formula; symmetry; case; theory; remark; result
ZnTe(100) deposited on SrS(100); -; -; r2SCAN+rVV10 with HSE06 band edges; -; "valence offset (film less substrate) 1.56 eV; conduction offset (film less substrate) 0.180 eV"
P4/mmm MnPt(001) on Ibam SiS2(010); -; -; r2SCAN+rVV10; -; "shortest distance across 2.37 Å; interface dipole -0.609 eV"
film of Al(111) on hexagonal CdSe(11-20); -; -; r2SCAN+rVV10; this method failed a lab check: work of separation; work of separation 0.552 J/m²
Ccce AuSn4(110) on I-42m Zr3GeO8(101); -; -; r2SCAN+rVV10; -; "shortest distance across 2.23 Å; interface dipole 0.918 eV"
Zr-terminated orthorhombic perovskite-structured SrZrO3(101)/Ir(111) interface; -; -; r2SCAN+rVV10; this method failed a lab check: a work of adhesion's change between two substrates; "work of separation 1.53 J/m²; work of adhesion (at most twice the metal's surface energy) 1.53 J/m²; contact angle 118 degrees"
monolayer phosphorene stacked on monolayer InSe; -; -; r2SCAN+rVV10 with HSE06 band edges; this method failed a lab check: barrier for holes; hole barrier from the lower sheet into the upper -1.08 eV
film of PrOBr(001) on Ge(110), fit 2; -; -; r2SCAN+rVV10; -; "work of separation 0.152 J/m²; shortest distance across 3.25 Å; interface dipole -0.0608 eV"
Fm-3m NaI(100) on Pnma GeS(100); -; -; r2SCAN+rVV10; -; "work of separation 0.266 J/m²; shortest distance across 3.58 Å; interface dipole -0.0780 eV"
monolayer MoSTe stacked on monolayer Mo0.25W0.75S2; -; -; HSE06 with r2SCAN's spin-orbit shift; -; "theoretical lower sheet's gap 2.05 eV; theoretical upper sheet's gap 1.49 eV"
F-43m CdSe(110) on P42/mnm SnO2(110); -; -; r2SCAN+rVV10; -; "work of separation 0.522 J/m²; shortest distance across 1.91 Å; interface dipole -0.920 eV"
film of HfSe3(10-1) on FeSi(110); -; -; r2SCAN+rVV10; -; "work of separation 1.47 J/m²; shortest distance across 2.29 Å; interface dipole 0.0198 eV"
CuBe2GaS4 (copper beryllium gallium sulfide); I-42m, tetragonal; (102)-oriented surface; r2SCAN meta-GGA; -; ionization energy 5.3 eV